PBEsol+DMFT run on CaTi2O4 [Cmcm], P_Ti defect, doped with 25% phosphorus finished: largest long-lived d-shell local moment in the paramagnetic state = 0.228 μB, maximum short-time (τ = 0) d-shell moment = 1.318 μB